Simulation summary

Calculations on an ordered monolayer of the phosphonic acid C6H7O3P (R-PO(OH)2 → RPO3H* + ½ H2, R = phenyl) on bare Cu(100) (5.26 molecules per nm², 2 per cell) with rev-vdW-DF2 (remark: not checked against measurements) yield a substrate workfunction (WF) before SAM deposition of 4.81 eV.